DFT results

At the r²SCAN level, an ordered Hf₀.₃Ti₀.₇O₂(110) slab [#13] shows a γ_surf of 1.32 J/m². According to r2SCAN+D4, a HfSeS(10-13) slab [#156] has a γ_surf of 0.47 J/m². According to r2SCAN+rVV10, the (0001) surface of Hf2Te3 [R3m] has a γ_surf of 0.16 J/m². According to r²SCAN, the (110) surface of Fe2CoNi [Pmmm] has a γ_surf of 2.05 J/m².